Computed values

With r2SCAN+SOC, we obtain for the (110) surface plane of Al1 Nb2 Ta1 in P4/mmm (thickness t = 9.5 Å) a surface energy per unit area of 2.3 J/m².
Calculations on the (10-10) surface of Cs3F2Cl in P-3m1 (3.8 Å film) with DFT-HSE06 yield a surface energy per unit area of 0.2 J/m².
With PET-MAD-S 1.6 (machine-learned potential), we obtain for the (11-20) surface plane of C2 Sb1 Sc4 Te1 in P-6m2 (thickness t = 8.6 Å) a surface energy per unit area of 1.3 J/m².
Calculations on the (010) surface of Cu2InSeS2 in Cc (5.8 Å film) with DFT-r2SCAN yield a surface energy per unit area of 0.6 J/m².
With PET-OMAD-S (machine-learned potential), we obtain for the (110) surface plane of Ag5 Sc1 Y4 in P4/mmm (thickness t = 5.0 Å) a surface energy per unit area of 1.0 J/m².
With DFT-r2SCAN, we obtain for the (11-20) surface of Co2MoSi3 in R3m (7.6 Å film) (remark: doubtful: it includes the strain energy of another functional's geometry) a surface energy per unit area of 2.3 J/m².
Calculations on the (010) surface plane of Cu1 La1 Ni1 Y1 in Amm2 (thickness t = 5.6 Å) with DFT-PBEsol yield a surface energy per unit area of 1.2 J/m².
With DFT-PBEsol, we obtain for the (100) surface plane of ordered In0.8Ga0.2N in Imm2 (thickness t = 3.4 Å) a surface energy per unit area of 1.2 J/m².
With DFT-HSE06, we obtain for the (100) surface plane of Ba1 Ga3 Mg1 in I-4m2 (thickness t = 6.8 Å) (remark: doubtful: it includes the strain energy of another functional's geometry) a surface energy per unit area of 0.9 J/m².
Calculations on the (11-20) surface plane of Cd1 Cl6 Cs1 Sc1 in P312 (thickness t = 13.3 Å) with DFT-PBEsol yield a surface energy per unit area of 0.2 J/m².
With DFT (LDA), we obtain for the (101) surface of Co5Si in P4/mmm (9.9 Å film) (remark: doubtful: it includes the strain energy of another functional's geometry) a surface energy per unit area of 3.0 J/m².
With DFT-PBEsol, we obtain for the (110) surface plane of Au1 Ca2 Ga1 in Fm-3m (thickness t = 10.2 Å) a surface energy per unit area of 0.7 J/m².
Calculations on the (101) surface plane of Nb1 Rh1 in P4/mmm (thickness t = 9.1 Å) with DFT-r2SCAN yield a surface energy per unit area of 2.4 J/m².
Calculations on the (100) surface plane of Ge2 Ir2 Sr1 in I4/mmm (thickness t = 8.4 Å) with PET-OMAD-S (machine-learned potential) yield a surface energy per unit area of 1.4 J/m².
Calculations on the (110) surface plane of Cu1 Ga1 Ge1 in F-43m (thickness t = 4.1 Å) with HISS+SOC (remark: doubtful: it includes the strain energy of another functional's geometry) yield a surface energy per unit area of 0.8 J/m².
With rVV10, we obtain for the (11-20) surface of AuCuF6 in R-3 (10.6 Å film) (remark: doubtful: it includes the strain energy of another functional's geometry) a surface energy per unit area of 0.6 J/m².